DFT results

compound	symmetry	experiment	theory	computed band gap [eV]
CdZnPbO4	Pmma	-	HSEsol	1.02
rutile NiF2	P4_2/mnm	band gap = 9.0 eV	WC	1.18